First-principles data

## AlScY2N4 in R3m, no. 160, R3m ordering, 10% unlike pairs
rev-vdW-DF2 results
remark: doubtful: it includes the strain energy of another functional's geometry
E − E(R3m order, 20% unlike pairs): 11.29 meV atom⁻¹

## GaSc2YN4 in R3m, no. 160, R3m ordering, 30% unlike pairs
PBE results
E − E(R3m order, 20% unlike pairs): 3.086 meV atom⁻¹

## YSc2Al2N5 in R3m, R3m order with 10% unlike pairs
PET-OMAD-S (machine-learned potential) results
E − E(R3m order, 20% unlike pairs): 3.378 meV atom⁻¹